We ran PBEsol on the band of the symmetric C-H stretch of CH3 bonded to Hf (one mode per cell) at the reacting site after the step O-H* + Hf(MeCp)2Me(OMe) → O-Hf(MeCp)2Me* + MeOH on low-cristobalite SiO2(101) (single-silanol coverage: 4.9 nm⁻²) (in-plane cell area of 1.6 nm²) (remark: not checked against measurements; the product may have lower forms) and found that its IR intensity per cell with the field normal to the surface is 3.8 km/mol.
We ran r2SCAN+rVV10 on the band of the rock of NH2 bonded to Si (the lower in wavenumber of 2 such; one mode per cell) at the reacting site after the step N-MoF5* + N2H4 → N-MoF4(NHNH2)* + HF (earlier: MoF6 binds at N-H and loses F as HF; one surface proton had also moved) on β-Si3N4(0001) with 6.0 NH2 and 6.0 NH per nm² (1.5 nm² cell) (remark: not checked against measurements; the product may have lower forms) and found that its IR intensity per cell with the field normal to the surface is 0.4 km/mol.
When the band of the torsion of OH bonded to Ga (one mode per cell) at the reacting site after the step O-H* + O-AlMe2* → (O)2AlMe* + CH4 (earlier: AlMe3 monomer binds at O-H and loses Me as CH4) on amorphous InGaZnO4 with 6.9 OH per nm² (1.2 nm² cell) is calculated with r2SCAN+rVV10 (remark: not checked against measurements; one small patch, and a learned potential made the glass; noisy force constants; the product may have lower forms), the IR intensity per cell with the field normal to the surface is 9.0 km/mol.
We ran r2SCAN+rVV10 on the band of the rock of CH3 bonded to Si (2 modes per cell) at the reacting site after the step SiH3CH3(g) → SiH3* + CH3* (at the two atoms of one dimer (bare Si and bare Si)) on Si(001)-2×1 with all other surface sites capped by H (in-plane cell area of 2.4 nm²) (remark: not checked against measurements; the product may have lower forms) and found that its IR intensity per cell with the field normal to the surface is 0.2 km/mol.